First-principles data

TiRu2P3 [Pnma], no spin by r²SCAN+rVV10 → cell volume per atom 14.0 Å³/atom
BaMgGe [P4/nmm] by DFT-r2SCAN → calculated band-gap energy 0.00 eV
Zn₃TeSe₂O₄ [P2₁, #4] by r²SCAN+rVV10 → mass per unit volume 5.34 g/cm^3, decomposition energy (negative if stable) 58 meV atom⁻¹, cohesive energy of the solid 3.56 eV per atom
BaSr₅O₆ [C2/m, #12] by the RPA on formation and cohesion (on r²SCAN's orbitals) → RPA atomization energy per atom 5.00 eV per atom, ACFDT-RPA formation energy -2.98 eV per atom